Computed values

According to r²SCAN on HSE06 geometries, C on O's site next to Cl on O's site in monoclinic ZrO2 (P21/c) (charge 0, spin 1/2, on the O site with 4 Zr at a mean 2.21 Å and the O site with 3 Zr at a mean 2.09 Å, about C1 symmetry, nucleus: Zr with 5 O at 2.06 to 2.26 Å, 1 C at 2.31 Å and 1 Cl at 2.43 Å, 2.31 Å from the atom with the most spin) (remark: this charge is never the stable one) has a quadrupole coupling eQVzz/h of ⁹¹Zr of -24.2 MHz and a net spin on the atom (in its Voronoi cell) of 0.036 electrons.